[DD-RSH-CAM] GaAl3P4 (P-43m), Zr_Al, ordered alloy: shortest Zr–P bond length, q = 0 = 2.53 angstrom, displacement of Zr from the lattice site in charge state 0 = 0.02 angstrom